Q: What does r2SCAN+rVV10 give for a single F atom on pristine α-Al$_{2}$O$_{3}$(0001) (remark: may depend on the cell and k-mesh)?
A: The distance to the nearest Al atom (at its lowest site) is 1.66 Å, the height above the clean surface's outermost atom (at its lowest site) is 2.19 Å, the Bader charge (at its lowest site) is -0.88 e and the magnitude of its Hirshfeld spin moment (at its lowest site) is 0.01 μB.

Task: estimate the r2SCAN ΔSCF on r2SCAN+rVV10 geometries result for a Si atom (in C7H18NSi, which has no bond to the surface; bonded to N and 3 C) of reacted trimethyl(pyrrolidino)silane (turned into C7H18NSi (with H from the slab, with no bond to the surface)) on am-SiO$_{2}$ with a surface OH concentration of 4.1 per nm² (at a coverage of 0.69/nm²) (remark: not checked against measurements; one small patch, and a learned potential made the glass; the surface is metastable, as it has a lower form; other products may be lower).
Answer: core-level Si 2p3/2 binding-energy shift (relative to Si bonded to N and 3 C in gaseous SiMe3(NC4H8)) 1.33 eV, initial-state part of the Si 2p3/2 shift (relative to Si bonded to N and 3 C in gaseous SiMe3(NC4H8)) 1.84 eV and final-state (screening) part of the Si 2p3/2 shift (relative to Si bonded to N and 3 C in gaseous SiMe3(NC4H8)) -0.51 eV

Task: estimate the DD-r2SCAN result for a Na-on-In substitution (Na$_{In}$) in zinc-blende InP (energetically preferred configuration in each charge state).
Answer: relaxation volume (charge -2, Fermi level at the valence band top) 6.9 Å³, relaxation volume (charge -2, Fermi level at the conduction band bottom) -21.2 Å³, slope of the formation energy with tensile biaxial strain in the (001) plane (charge -2, Fermi level at the valence band top) -28 meV/% and slope of the formation energy with tensile strain under uniaxial stress along [110] (charge -2, Fermi level at the valence band top) -14 meV/%

Task: estimate the B2GP-PLYP-D3(BJ)//ωB97X-D3(BJ) result for the gas-phase dissociative electron attachment e⁻ + SiCl3(NMe2) → SiCl2(NMe2)⁻ + Cl (remark: not checked against measurements).
Answer: thermochemical threshold energy at 0 K 2.46 eV

Q: What does detailed balance with unit sticking on r2SCAN+rVV10//rev-vdW-DF2 give for CH$_{3}$CH$_{2}$CHCH$_{2}$(ads) on Ru(10-15) (remark: the same calculation in rev-vdW-DF2 missed its lab check on binding energies)?
A: The log10 of the desorption rate constant in s⁻¹ (200 °C) is -7.0, the log10 of the desorption rate constant in s⁻¹ (300 °C) is -2.7 and the log10 of the desorption rate constant in s⁻¹ (400 °C) is 0.3.

Q: What does HSE06 give for NiAs-type NiBi (r2SCAN-relaxed structure)?
A: The ballistic conductance per area (across the (0001) plane) is 0.777 ×10¹⁵ S/m², the ballistic conductance per area (across the (10-10) plane) is 0.810 ×10¹⁵ S/m², the ballistic conductance per area (across the (11-20) plane) is 0.834 ×10¹⁵ S/m² and the ballistic conductance per area (across the (10-11) plane) is 0.787 ×10¹⁵ S/m².

Q: What does r²SCAN give for an In atom (bonded to 6 O; to 5 O without the defect; 3.10 Å from the defect) at an O vacancy (charge 0; the missing O was bonded to 4 In; nearest metals In at 1.8 Å, In at 2.2 Å, In at 2.9 Å, In at 3.0 Å and In at 3.1 Å) in In$_{2}$O$_{3}$ (amorphous) (remark: such values missed their lab check, which had only other elements; a learned potential made the glass; it may ionize in a larger cell; includes a lasting rearrangement of the glass)?
A: The quadrupole coupling C_Q of ¹¹⁵In is 194 MHz and the field-gradient asymmetry η is 0.78.

Task: estimate the HISS result for N on O's site in amorphous In-Zn oxide (In:Zn = 1:3) (at an O site originally bonded to Zn at 1.96 Å, Zn at 1.96 Å, Zn at 2.00 Å, Zn at 2.05 Å) (remark: a learned potential made the glass; not checked against measurements, and a related check on crystals missed; a single hole may be bound too weakly; one site in one model).
Answer: effective correlation energy U 0.44 eV

Q: What does r²SCAN give for a Sb-on-Zr substitution (Sb$_{Zr}$) in monoclinic ZrO$_{2}$ (P2$_{1}$/c) (charge -1, atom: O with 3 Zr at 2.12 to 2.20 Å and 1 Sb at 2.60 Å, 2.6 Å from the defect)?
A: The Bader charge of O (ground state) is -1.33 e and the change in the Bader charge of O (from the perfect crystal) is 0.03 e.

Q: What does HSE06 give for N-decorated O vacancy near the interface of amorphous SiO$_{2}$ on amorphous InGaZnO$_{4}$ (in the amorphous SiO$_{2}$, 1.6 Å away from interface 1) (remark: one site in one model)?
A: The net spin moment (charge state -1) is 0.00 μB, the length of the N atom's shortest bond, to Si (charge state -1) is 1.658 Å and the intrinsic atomic orbital (IAO) charge of the N atom (charge state -1) is -1.31 e.

Task: estimate the r2SCAN+rVV10 result for a C atom (in C2H6ClSi; bonded to 3 H and Si; one of 2 alike) of reacted SiMe2Cl2 (split into C2H6ClSi (on Ni and Si) and Cl (on Si)) on clean NiSi(010) (Pnma setting, b the shortest axis) (at a coverage of 0.89/nm²) (remark: the thin slab distorts; the surface is metastable, as it has a lower form; other products may be lower).
Answer: bond length C-H 1.09 Å, bond length C-Si 1.86 Å and height above the adsorbate-free surface's top heavy atom 3.4 Å

Q: What does r2SCAN-D4/SMD//B3LYP-D4 give for the reaction of Si(OH)$_{3}$-OH with HF in water that breaks the Si-O bond (no further explicit waters, etchant at 1 mol/L, an alternative to the lowest path found, associative path) (remark: this method missed its lab check)?
A: The Gibbs energy barrier at 25 °C (largest rise from the reactants or any minimum reached first) is 89.4 kJ/mol.